Calculated properties

crystal & case & functional & remark & result \\
\hline
N-decorated O vacancy near the interface of amorphous SiO₂ on amorphous InGaZnO₄ & 6.4 Å into the amorphous InGaZnO4 from interface 1 & HSE06 & one site in one model; not checked against measurements & binding energy (positive if bound) relative to a free N atom (charge 0 before and after) 3.95 eV \\
an O vacancy with added N near the interface of amorphous Al2O3 on amorphous InGaZnO4 & 1.5 Å into the amorphous InGaZnO4 from interface 1 & r2SCAN & one site in one model; a nearby site is lower; a lower state of another sort isn't counted; a lower structure may be missing; includes a wider rearrangement of the stack; not checked against measurements & binding energy (positive if bound) relative to a free N atom (Fermi level at the CBM of amorphous InGaZnO4) 4.11 eV \\
an O vacancy with added N near the interface of amorphous HfO2 on amorphous InGa3Zn2O8 & 2.5 Å into the amorphous InGa3Zn2O8 from interface 1 & HSE06 & one site in one model; includes a wider rearrangement of the stack; a lower structure may be missing; not checked against measurements & binding energy (positive if bound) relative to a free N atom (charge +2 before and after) 2.53 eV \\
an O vacancy with added N near the interface of amorphous Al2O3 on amorphous InGaZn4O7 & 0.1 Å into the amorphous Al2O3 from interface 1 & HSE06 & one site in one model; a nearby site is lower; a lower state of another sort isn't counted; a lower structure may be missing; not checked against measurements & binding energy (positive if bound) relative to a free N atom (Fermi level at the CBM of amorphous InGaZn4O7) 5.32 eV \\